Calculated properties

Q: What does r2SCAN meta-GGA give for an O atom (bonded to 3 In and 1 Zn; 3.36 Å from the defect) at an O vacancy (charge +2; the missing O was bonded to 1 In and 2 Ga; nearest metals In at 2.1 Å, Ga at 2.6 Å, Ga at 2.7 Å, Ga at 2.8 Å and Zn at 3.0 Å) in non-crystalline InGaZnO<sub>4</sub> (remark: such values missed their lab check; a learned potential made the glass; includes a lasting rearrangement of the glass)?
A: The C_Q(¹⁷O) is -2.74 MHz and the quadrupole asymmetry parameter η is 0.84.

Q: What does r²SCAN with semicore states give for an O atom (bonded to 2 In and 1 Ga at 1.89 to 2.11 Å) in amorphous In-Ga-Zn oxide (In:Ga:Zn = 2:1:1) (defect-free, quenched sample 6) (remark: such values missed their lab check; a learned potential made the glass)?
A: The C_Q(¹⁷O) is 3.94 MHz.

Task: estimate the LAK on r²SCAN geometries result for an O atom (bonded to 3 In and 1 Zn at 1.98 to 2.17 Å) in a-InGaZnO (In:Ga:Zn = 3:1:2) (quenched structure 5, no defects) (remark: such values missed their lab check; a learned potential made the glass).
Answer: C_Q(¹⁷O) 1.09 MHz

Task: estimate the r2SCAN meta-GGA result for an O atom (bonded to 1 In and 3 Zn; to 2 In and 2 Zn without the defect; 2.62 Å from the defect) at an O vacancy (charge +2; the missing O was bonded to 1 In and 3 Zn; nearest metals Zn at 1.8 Å, Zn at 2.4 Å, Zn at 2.5 Å, Zn at 2.9 Å and In at 3.2 Å) in amorphous In-Ga-Zn oxide (In:Ga:Zn = 5:1:6) (remark: such values missed their lab check; a learned potential made the glass).
Answer: C_Q(¹⁷O) -3.38 MHz and quadrupole asymmetry parameter η 0.59

Task: estimate the r2SCAN meta-GGA result for an O atom (bonded to 3 In; 3.52 Å from the defect) at an O vacancy (charge 0; the missing O was bonded to 3 In; nearest metals In at 1.9 Å, In at 2.0 Å, In at 2.3 Å, In at 3.5 Å and In at 3.8 Å) in a-InGaZnO (In:Ga:Zn = 10:1:1) (remark: such values missed their lab check; a learned potential made the glass; it may ionize in a larger cell).
Answer: C_Q(¹⁷O) 5.24 MHz and quadrupole asymmetry parameter η 0.42

Task: estimate the LAK on r²SCAN geometries result for an O atom (bonded to 1 In, 1 Ga and 1 Zn at 1.83 to 2.10 Å) (the lower in coupling of 2 such) in a-InGaZnO (In:Ga:Zn = 4:2:3) (quenched structure 6, no defects) (remark: such values missed their lab check; a learned potential made the glass).
Answer: C_Q(¹⁷O) 3.96 MHz

Task: estimate the r2SCAN meta-GGA result for an O atom (bonded to 4 In; 3.39 Å from the defect) at an O vacancy (charge 0; the missing O was bonded to 2 In and 1 Ga; nearest metals In at 1.7 Å, In at 1.7 Å, Ga at 2.6 Å, Ga at 3.1 Å and Ga at 3.3 Å) in amorphous indium gallium oxide with an atomic In:Ga ratio of 2:1 (remark: such values missed their lab check; a learned potential made the glass; it may ionize in a larger cell).
Answer: C_Q(¹⁷O) 2.03 MHz and quadrupole asymmetry parameter η 0.50

Q: What does r2SCAN meta-GGA give for an O atom (bonded to 1 In, 1 Ga and 2 Zn; to 1 Ga and 3 Zn without the defect; 3.28 Å from the defect) at an O vacancy holding one H (charge +1; as H on metal; the missing O was bonded to 1 In, 1 Ga and 2 Zn; nearest metals Zn at 1.6 Å, In at 2.0 Å, Ga at 2.5 Å, Zn at 3.1 Å and Zn at 3.3 Å) in a-InGaZnO (In:Ga:Zn = 1:1:2) (remark: such values missed their lab check; a learned potential made the glass; includes a lasting rearrangement of the glass)?
A: The C_Q(¹⁷O) is -2.88 MHz and the quadrupole asymmetry parameter η is 0.65.

Q: What does LAK on r²SCAN geometries give for an O atom (bonded to 2 Ga and 1 Zn; to 2 Ga and 2 Zn without the defect; 3.34 Å from the defect) at interstitial H (charge -1; as a hydroxyl; nearest metals Ga at 2.3 Å, Ga at 2.4 Å, Ga at 2.4 Å, Ga at 2.9 Å and Ga at 3.0 Å) in amorphous gallium zinc oxide with an atomic Ga:Zn ratio of 5:1 (remark: such values missed their lab check; a learned potential made the glass; metals trap two of the electrons, and in HSE06 such forms are almost never as stable as charge +1)?
A: The C_Q(¹⁷O) is -5.03 MHz.

Task: estimate the HSE06 on r²SCAN geometries result for an O atom (bonded to 3 In and 1 Ga; 3.62 Å from the defect) at interstitial H (charge -1; as a hydroxyl; nearest metals In at 2.5 Å, Zn at 2.7 Å, In at 2.7 Å, In at 2.8 Å and Zn at 3.1 Å) in a-InGaZnO (In:Ga:Zn = 3:1:1) (remark: such values missed their lab check; a learned potential made the glass; it may ionize in a larger cell; metals trap two of the electrons, and in HSE06 such forms are almost never as stable as charge +1).
Answer: C_Q(¹⁷O) -3.73 MHz

Q: What does HSE06 on r²SCAN geometries give for an O atom (bonded to 1 Ga and 2 Zn; 3.87 Å from the defect) at interstitial H (charge +1; as a hydroxyl; nearest metals Ga at 2.4 Å, Zn at 2.4 Å, Zn at 2.6 Å, Ga at 3.2 Å and Zn at 3.4 Å) in a-InGaZnO (In:Ga:Zn = 1:3:6) (remark: such values missed their lab check; a learned potential made the glass)?
A: The C_Q(¹⁷O) is 4.23 MHz.

Task: estimate the r2SCAN meta-GGA result for an O atom (bonded to 3 In and 1 Zn; to 3 In and 2 Zn without the defect; 3.13 Å from the defect) at an O vacancy (charge +2; the missing O was bonded to 4 In; nearest metals In at 2.1 Å, In at 2.3 Å, In at 2.6 Å, In at 2.7 Å and Zn at 3.0 Å) in amorphous In-Zn oxide (In:Zn = 1:1) (remark: such values missed their lab check; a learned potential made the glass; includes a lasting rearrangement of the glass).
Answer: C_Q(¹⁷O) 2.82 MHz and quadrupole asymmetry parameter η 0.62

Task: estimate the r2SCAN meta-GGA result for an O atom (of a hydroxyl; neighbours Ga at 2.08 Å (which has 6 O), Ga at 2.09 Å (6 O), In at 2.26 Å (4 O); H at 0.969 Å; 0.97 Å from the defect) at interstitial H (charge -1; as a hydroxyl; nearest metals Ga at 2.3 Å, Ga at 2.5 Å, In at 2.7 Å, Ga at 2.9 Å and In at 3.1 Å) in amorphous In-Ga oxide (In:Ga = 1:2) (remark: such values missed their lab check; a learned potential made the glass; metals trap two of the electrons, and in HSE06 such forms are almost never as stable as charge +1).
Answer: C_Q(¹⁷O) -6.33 MHz and quadrupole asymmetry parameter η 0.24

Task: estimate the r2SCAN meta-GGA result for an O atom (bonded to 2 In and 1 Ga; 3.63 Å from the defect) at interstitial H (charge +1; as a hydroxyl; nearest metals Ga at 2.3 Å, Zn at 2.5 Å, Zn at 2.9 Å, In at 3.0 Å and In at 3.1 Å) in a-InGaZnO (In:Ga:Zn = 2:2:1) (remark: such values missed their lab check; a learned potential made the glass).
Answer: C_Q(¹⁷O) 5.14 MHz and quadrupole asymmetry parameter η 0.40

Q: What does r2SCAN meta-GGA give for an O atom (bonded to 1 In and 2 Ga; 2.53 Å from the defect) at interstitial H (charge +1; as a hydroxyl; nearest metals Zn at 2.4 Å, Ga at 2.4 Å, In at 2.7 Å, Zn at 3.1 Å and In at 3.1 Å) in a-InGaZnO (In:Ga:Zn = 1:3:2) (remark: such values missed their lab check; a learned potential made the glass)?
A: The C_Q(¹⁷O) is 4.53 MHz and the quadrupole asymmetry parameter η is 0.23.

Task: estimate the LAK on r²SCAN geometries result for an O atom (bonded to 3 In and 1 Ga at 1.85 to 2.55 Å) in amorphous In-Ga oxide (In:Ga = 1:1) (defect-free, quenched sample 1) (remark: such values missed their lab check; a learned potential made the glass).
Answer: C_Q(¹⁷O) 2.42 MHz